{"formula": "La₃Lu₄Th₄", "sg": "I4/mmm", "xc": "r2SCAN", "volumetric mass density [g/cm³]": 9.57, "E_compound − E_competing phases [meV per atom]": 48, "cohesive energy [eV per atom]": 4.76, "Fermi-level density of states [per eV per atom]": 1.42}
{"formula": "Ti₂RuO₆", "sg": "P4₂/mnm", "xc": "r2SCAN+U", "volumetric mass density [g/cm³]": 5.12, "E_compound − E_competing phases [meV per atom]": 54}
{"formula": "GdWB₂", "sg": "Pnma", "xc": "r2SCAN", "volumetric mass density [g/cm³]": 11.30, "cohesive energy [eV per atom]": 6.46, "Fermi-level density of states [per eV per atom]": 0.44}
{"formula": "La3Au4InSn2", "sg": "P3m1", "xc": "r2SCAN", "volumetric mass density [g/cm³]": 9.76, "E_compound − E_competing phases [meV per atom]": 30, "cohesive energy [eV per atom]": 4.29, "Fermi-level density of states [per eV per atom]": 0.22}
{"formula": "SrBr₂·H₂O", "sg": "Pnma", "xc": "r2SCAN+rVV10", "volumetric mass density [g/cm³]": 3.97, "E_compound − E_competing phases [meV per atom]": -15, "cohesive energy [eV per atom]": 3.86}
{"formula": "CsIrSe₂", "sg": "R-3m", "xc": "r2SCAN+rVV10", "volumetric mass density [g/cm³]": 8.01, "E_compound − E_competing phases [meV per atom]": 20, "cohesive energy [eV per atom]": 4.18}
{"formula": "Na₇Fe₃O₁₀", "sg": "C2/m", "xc": "r2SCAN+U", "volumetric mass density [g/cm³]": 3.71}
{"formula": "TlAgV₂O₆", "sg": "C2/c", "xc": "r2SCAN", "volumetric mass density [g/cm³]": 5.45, "E_compound − E_competing phases [meV per atom]": -12, "cohesive energy [eV per atom]": 5.13}
{"formula": "copper metavanadate (CuV₂O₆)", "sg": "Cmmm", "xc": "r2SCAN", "volumetric mass density [g/cm³]": 2.13, "E_compound − E_competing phases [meV per atom]": 52, "cohesive energy [eV per atom]": 5.44}
{"formula": "clinopyroxene NaTiSi₂O₆", "xc": "r2SCAN+U", "volumetric mass density [g/cm³]": 3.35, "E_compound − E_competing phases [meV per atom]": -59}
{"formula": "bismuth copper oxytelluride (BiCuOTe)", "sg": "P4/nmm", "xc": "r2SCAN", "volumetric mass density [g/cm³]": 8.84, "E_compound − E_competing phases [meV per atom]": 23, "cohesive energy [eV per atom]": 3.41}
{"formula": "berlinite-type boron phosphate", "xc": "r2SCAN", "volumetric mass density [g/cm³]": 3.06, "E_compound − E_competing phases [meV per atom]": 28, "cohesive energy [eV per atom]": 5.91, "measured": "density 3.069 g/cm³ (high-pressure trigonal, quartz form, X-ray density)"}